ordered Mg0.5Zn0.5F2 (100) (Cmmm), 6.7 Å film
functional: SevenNet-l3i5 (machine-learned potential)
γ_surf: 0.41 J/m²

VFeSb (F-43m), (110) surface, 6.1 Å film
functional: MACE-MPA-0 (machine-learned potential)
γ_surf: 1.31 J/m²

CuAl (C2/m)
functional: DFT (PBEsol)
formation enthalpy: -0.13 eV atom⁻¹
lab value: CuAl (η2, C2/m): formation enthalpy = -39.9 kJ/mol

Sc2O3 (100) (C2/m), 16.9 Å film
functional: DFT (PBEsol)
ionisation energy: 6.57 eV

ordered AlAs0.75P0.25 (P-43m)
functional: DFT (PBEsol)
birefringence n∥ − n⊥ relative to the optic axis: 0.000

In2CS (P3m1)
functional: DFT (PBEsol)
remark: without LO-TO splitting
top zone-centre optical mode: 535 cm-1

ordered Ge0.2Si0.8 (R3m), neutral germanium vacancy (site 2 of 2), 30-atom cell, Si-rich
functional: SevenNet-0 (machine-learned potential)
formation enthalpy: 2.25 eV

SeS (P4/mmm)
functional: DFT (PBEsol)
remark: doubtful: it includes the strain energy of another functional's geometry
enthalpy of mixing ΔH_mix with respect to pure Cmmm sulfur and Cmmm selenium: 12.01 meV/atom

HfSSe, neutral selenium on the sulfur site (site 1 of 3) in a sheet, 27-atom cell
functional: HSE06 hybrid DFT
calculated max. energy gap near EF: 1.365 eV
calculated HOMO-LUMO energy gap ΔEHL: 1.365 eV

AlGa4InN6 (P3m1), neutral indium on the gallium site (site 3 of 4), 36-atom cell
functional: DFT (PBE)
mean outward NN displacement Δr around the defect: 0.158 Å
max. displacement of host atoms: 0.188 Å

Al2Ga, (001)-oriented film, about 9 Å thick ({111} on the underlying cubic axes), with Sn for the outermost Al
functional: WC
vacuum work function: 4.11 eV

Cu2ThSi2 (100) (P4/nmm), 4.1 Å film
functional: r²SCAN+SOC
remark: doubtful: it includes the strain energy of another functional's geometry
γ_surf: 1.48 J/m²

Al5InAs6 (P1), neutral lithium in an interstitial position, 24-atom cell, from the pure elements
functional: DFT (PBE)
remark: doubtful: it includes the strain energy of another functional's geometry
formation enthalpy: 0.46 eV

ordered Ge0.3Si0.7 (Cm)
functional: AM05
remark: doubtful: the k-points may have missed a band edge, or a crossing of bands
calculated max. energy gap near EF: 0.602 eV
calculated HOMO-LUMO energy gap ΔEHL: 0.602 eV
lab value: Ge0.3Si0.7 (alloy, amorphous): optical gap = 1.5 eV (film, hydrogenated (a-SiGe:H), Tauc plot)

Al2GaAsSb2 (Cm), neutral aluminum vacancy, 30-atom cell, from the pure elements
functional: DFT (PBEsol)
remark: doubtful
formation enthalpy: 2.44 eV

GaSc2N3 (Immm), sulfur incorporated on the nitrogen sublattice (site 1 of 2), 1 in 15
functional: PW91
remark: doubtful: it includes the strain energy of another functional's geometry
ΔE_sub: 1.60 eV